First-principles data

When La2SbO2 (I4/mmm) is calculated with HSE06 hybrid DFT (remark: doubtful: it includes the strain energy of another functional's geometry), the formation energy is -2.83 eV/atom.
We ran DFT (PBEsol) on rhombohedral Y4C2Te (R-3m, rhombohedral) and found that its formation energy is -0.64 eV/atom.
When W4PtCuAl10 (I4/mmm) is calculated with BLYP (remark: doubtful: it includes the strain energy of another functional's geometry), the formation energy is -0.14 eV/atom.
When Y4MnRe5Ni2Si8 (I-42m) is calculated with SevenNet-l3i5 (machine-learned potential), the formation energy is -0.60 eV/atom.
When trigonal Sc2Ni6Si (scandium nickel silicide) (P-3m1, trigonal) is calculated with DFT (PBEsol), the formation energy is -0.56 eV/atom.
When orthorhombic intermetallic Nd2Ni2Al (Immm, orthorhombic) is calculated with DFT (PBEsol), the formation energy is -0.42 eV/atom.
We ran DFT (PBEsol) on InSnO3 (P-31m) and found that its formation energy is -1.48 eV/atom.
We ran r2SCAN meta-GGA on tetragonal intermetallic Sc2Cu2In (P4/mbm, tetragonal) and found that its formation energy is -0.43 eV/atom.
We ran WC on Zr4TiZn (P4/mmm) (remark: doubtful: it includes the strain energy of another functional's geometry) and found that its formation energy is -0.04 eV/atom.
When cubic intermetallic Ti12ZnSn3 (Im-3m, cubic) is calculated with HSE06 hybrid DFT (remark: doubtful: it includes the strain energy of another functional's geometry), the formation energy is -0.21 eV/atom.
When orthorhombic MoWS3Se (Pmc2_1, orthorhombic) is calculated with optB88-vdW (remark: doubtful: it includes the strain energy of another functional's geometry), the formation energy is -0.90 eV/atom.
We ran OFR2 on trigonal Sc3GeS2 (P-3m1, trigonal) and found that its formation energy is -1.65 eV/atom.
We ran DFT (PBEsol) on Cs2TcFCl5 (I4mm) and found that its formation energy is -1.54 eV/atom.
We ran HSE06 hybrid DFT on monoclinic Mg3S2Te (Cm, monoclinic) and found that its formation energy is -1.33 eV/atom.
When triclinic SrAs2Se3S (P1, triclinic) is calculated with DFT (PBEsol), the formation energy is -0.63 eV/atom.
When rhombohedral intermetallic NiAgCu3 (R3m, rhombohedral) is calculated with PET-OMat-S (machine-learned potential), the formation energy is 0.12 eV/atom.